Experimentally, unstrained Fe3Ga (Fm-3m) has an ordered moment of 1.5 μB (for Fe, 298 K, site A). Within WC, L12 Fe$_3$Ga (-0.75% uniaxial strain along [111]) is found to have a density of states within about 0.2 eV of the Fermi level of 0.602 states/eV per atom, a mean Fermi velocity of 2.830 10⁵ m/s, a spin polarisation near the Fermi level of 4.04 % and a largest spin moment on one atom of 2.211 μB. Mo5V3 in Cmmm was studied in DFT (r2SCAN), where its density of states within about 0.2 eV of the Fermi level equals 0.512 states/eV per atom. Within hybrid DFT (HSE06), B$_7$N$_3$P$_3$As in #44 (at 4 GPa) is found to have a longest distance from P to its first shell of neighbours of 1.891 Å and a change in volume of -1.692 %. Within HSE12s, V$_2$CrMn$_3$ in #166 (remark: without LO-TO splitting) is found to have a highest zone-center phonon frequency of 431 cm⁻¹. Within DFT (PBEsol), hafnium germanate (HfGeO$_4$) in #12 (on the lattice of TiGeO4) is found to have a median energy of the optical transitions of 9.938 eV. ordered Sc$_4$CNSe$_{1.5}$S$_{0.5}$ in #12 was studied in BEEF-vdW, where its density of states within about 0.4 eV of the Fermi level equals 0.298 states/eV per atom. Within DFT (r2SCAN), Sn$_2$N$_3$O$_{10}$ in #8 is found to have a volume of 14 Å³ per atom. Within rev-vdW-DF2, Cu$_2$MoBr$_6$ in #148 is found to have a volume of 26 Å³ per atom. Within DFT (r2SCAN), ordered Si$_{0.5}$Ge$_{0.25}$Sn$_{0.25}$ in #25 (+4.5% biaxial strain in the (001) plane) (remark: without LO-TO splitting) is found to have a highest zone-center phonon frequency of 405 cm⁻¹. Within hybrid DFT (HSE06), Ni4AgGa in Cmmm (remark: without LO-TO splitting) is found to have a highest zone-center phonon frequency of 248 cm⁻¹. Y$_2$MnZn$_4$Ga$_3$ in #115 was studied in DFT (LDA), where its net magnetic moment equals 0.3 μB per atom. Within SevenNet-l3i5 (machine-learned potential), Li$_2$AgAsI$_6$ in #148 (at 6 GPa) is found to have a volume of 27 Å³ per atom. TiRh$_7$ in #225 (-1% biaxial strain in the (110) plane) was studied in DFT (r2SCAN), where its energy relative to the unstrained cell equals 4.983 meV/atom and its mean in-plane stress, positive in tension equals -5.909 GPa. Within DFT (PBEsol), CoPd$_2$NiGe$_8$ in #5 is found to have a formation energy of -0.3 eV per atom. C$_{16}$H$_{14}$IN$_3$S$_2$ in #1 (at 4.5 GPa) was studied in r2SCAN+D3(BJ) (remark: doubtful), where its hole mass (harmonic mean over directions) equals 6.176 m_e. Within r2SCANh, LaCdPSe in R-3m is found to have a calculated band gap of 1.6 eV. Within PET-MAD-S 1.6 (machine-learned potential), In$_3$GaBSb$_5$ in #160 (-2% uniaxial strain along [0001]) is found to have a volume of 30 Å³ per atom. Within SevenNet-0 (machine-learned potential), Nb2CuCS2 in P3m1 is found to have an elastic constant C44 of 34.99 GPa, a Poisson's ratio (Hill average) of 0.366, a longitudinal speed of sound in a polycrystal of 5.881 km/s, a transverse speed of sound in a polycrystal of 2.703 km/s and an elastic Debye temperature of 368.8 K. C$_2$H$_6$Zn in #14 (at 4 GPa) was studied in HSE06+BSE, where its binding energy of the lowest direct exciton equals 0.902 eV, its energy of the lowest bright exciton equals 5.004 eV and its refractive index at 589 nm with excitons equals 2.038. CuCo$_5$Ge$_3$ in #193 was studied in r2SCAN-L, where its calculated band gap equals 0.0 eV. Within DFT (r2SCAN), ordered Si$_{0.2}$Ge$_{0.8}$ in #166 (-2% biaxial strain in the (11-20) plane) is found to have an energy relative to the unstrained cell of 11.29 meV/atom and a mean in-plane stress, positive in tension of -3.790 GPa. Within DFT (r2SCAN), Cr$_3$NbHf$_2$N$_6$ in #156 (at 2.5 GPa) is found to have a net magnetic moment of 0.6 μB per atom. Within PBEsol+DMFT, HfNbSnS$_6$ in #8 is found to have a largest lasting moment of a d shell in the paramagnet of 0.164 μB, a largest instantaneous moment of a d shell of 1.655 μB and a mass enhancement of the quasiparticles of 1.092. Within hybrid DFT (HSE06), Zr3NO in R-3 is found to have a density of states within about 0.2 eV of the Fermi level of 0.346 states/eV per atom. Within PET-MAD-S 1.6 (machine-learned potential), K2PdF6 in Fm-3m is found to have a shear modulus (Hill average) of 11.17 GPa, a Young's modulus (Hill average) of 29.08 GPa, an elastic constant C11 of 38.47 GPa, an elastic constant C12 of 17.45 GPa, an elastic constant C44 of 11.63 GPa and a Poisson's ratio (Hill average) of 0.302. Within AK13, Fr$_2$KInCl$_6$ in #225 is found to have a calculated band gap of 5.0 eV. Ag$_4$CuAuBi$_2$Te$_8$ in #119 (on the lattice of Ag4CuAuV2Te8) was studied in DFT (PBEsol), where its density of states within about 0.4 eV of the Fermi level equals 0.611 states/eV per atom. Within SOGGA, Mo$_2$Co$_3$Al in #65 (on the lattice of Ti2Co3Al) is found to have a calculated band gap of 0.0 eV. Pt2Ni3TiAl6 in Amm2 (+2.25% uniaxial strain along [100]) was studied in DFT (r2SCAN), where its volume equals 13 Å³ per atom. Within PET-OMat-S (machine-learned potential), VFeCo$_6$ in #187 is found to have a volume of 11 Å³ per atom. Within r2SCAN+D3(BJ), C$_{12}$H$_{12}$N$_2$Te$_2$ in #2 is found to have a calculated smallest direct gap of 1.566 eV. Within hybrid DFT (HSE06), Ti4NiAg in P4/mmm (-2% biaxial strain in the (110) plane) is found to have a volume of 15 Å³ per atom.